[r²SCAN+D3(BJ)-ATM] K2AlTlTe4 (I-42m): enthalpy of formation = -0.81 eV per atom
[HSE06] calcium gallate (P2_1): calculated minimum direct band gap = 4.803 eV, VRH shear modulus G = 40.08 GPa, Hill Young's modulus E_H = 100.7 GPa, Voigt-Reuss-Hill Poisson ratio ν_VRH = 0.256, isotropic aggregate V_P = 5.399 km/s, transverse wave speed c_T in a polycrystalline solid = 3.092 km/s